Simulation summary

formula, symmetry, case, functional, remark, result
3C-carborundum, -, "tungsten diffusing interstitially, q = +1, unpaired electrons: 1", RPA+ on r2SCAN's orbitals, "r2SCAN's own value at that k-point differs by 0.40 eV from that with the cell's usual sampling, so the defect's levels disperse or its state differs; this method missed its lab check", E_m (3D) 1.57 eV
Al2O3, -, "Sn migration by the vacancy mechanism, corundum, on Al's site, paired with a vacancy of Al, charge -2", HSE06, "1 of the search's elastic bands or relaxations gave no result, which could hide a lower path; this method missed its lab check", (0 0 1) in-plane migration barrier 2.36 eV
gallium mononitride (GaN), -, "copper diffusing interstitially, q = +1", HSE06, this method missed its lab check, (0 0 1) in-plane migration barrier 0.75 eV
bulk 2H-moly disulfide, -, "vacancy-assisted diffusion of substitutional oxygen on sulfur sites, q = 0", RPA+ on r2SCAN's orbitals, "At the highest saddle the closed shell isn't the lowest electronic state; If the spin changes on the way, to 2 unpaired electrons, the barrier in r2SCAN could be as low as 2.74 eV; If the spin changes on the way, to 2 unpaired electrons, the barrier in HSE06 could be as low as 2.54 eV; r2SCAN's gap at that k-point is only 0.29 eV in one structure, and the RPA is unsure at small gaps; this method missed its lab check", (0 0 1) in-plane migration barrier 2.88 eV
monoclinic zirconium(IV) oxide, -, "indium diffusing interstitially, q = +1", RPA+ on HSE06's orbitals, this method missed its lab check, (1 0 0) in-plane migration barrier 2.15 eV
polar orthorhombic hafnium(IV) oxide, -, "chromium diffusing interstitially, q = +3, unpaired electrons: 3", HSE06, this method missed its lab check, migration barrier along [0 0 1] 3.53 eV
GaAs, F-43m, "Be migration by the vacancy mechanism, zinc-blende, on Ga's site, paired with a vacancy of Ga, charge -4", r²SCAN, "The guest and the vacancy have formal charges of one sign, so they may repel, and be kept together only by the definition", E_m (3D) 2.07 eV; energy at the top of the highest solute-atom jump 2.07 eV
vanadium(IV) oxide(M1), -, "oxygen vacancy migration, ion charge: -2, path: the easiest", r2SCAN+U on a learned potential's paths, -, activation barrier for hopping 0.60 eV
α-quartz silicon(IV) oxide, -, "iron diffusing interstitially, q = +1, unpaired electrons: 3", HSE06, this method missed its lab check, migration barrier along [0 0 1] 0.13 eV
zinc-blende boron nitride, -, "vacancy-assisted diffusion of substitutional silicon on boron sites, q = -2", HSE06, this method missed its lab check, E_m (3D) 3.87 eV
zinc-blende boron monoarsenide, -, "manganese diffusing interstitially, q = +1, unpaired electrons: 4", RPA+ on HSE06's orbitals, this method missed its lab check, E_m (3D) 1.56 eV
ZnO, -, "Ag migration by the interstitial mechanism, wurtzite, charge +1", RPA+ on r2SCAN's orbitals, this method missed its lab check, (0 0 1) in-plane migration barrier 0.47 eV
anatase titanium(IV) oxide, -, "lithium diffusing interstitially, q = +1", CCSD(T) embedded in RPA+, this method missed its lab check, E_m (3D) 0.59 eV
ordered crystalline indium gallium zinc oxide, -, "silver diffusing interstitially, q = +2, unpaired electrons: 1", r²SCAN, "In r2SCAN a form with the displaced host atom further from the guest, or the host further rearranged, lies up to 0.2 eV below the lowest compact form", migration barrier along [0 1 0] 0.73 eV; upper bound on the migration barrier in the (0 0 1) plane 0.91 eV
bixbyite diindium trioxide, -, "palladium diffusing interstitially, q = +2, unpaired electrons: 2", HSE06, "The lowest form's or the saddle's largest moves, in the smaller cell and then in HSE06, add up to over 0.8 Å, so HSE06's value is less sure; If the spin changes on the way, to 0 unpaired electrons, the barrier in r2SCAN could be as low as 1.35 eV; If the spin changes on the way, to 0 unpaired electrons, the barrier in HSE06 could be as low as 1.25 eV", E_m (3D) 1.57 eV
SrTiO3, I4/mcm, "Ta migration by the interstitial mechanism, tetragonal, charge +5", r²SCAN, -, E_m (3D) 3.54 eV